DFT results

1. Sc3SiN2 in P63/mmc: r2SCAN ω_p,mid/ω_p,max (principal values) 1, integrated solar absorptance A_sol of an optically flat surface 48 %, visible light transmission (VLT) at 10 nm film thickness 37 %, plasmonic figure of merit −ε′/ε″ at 532 nm 0.049, reflectance R at λ = 532 nm 46 %, reflectance difference between polarizations at 532 nm 18 points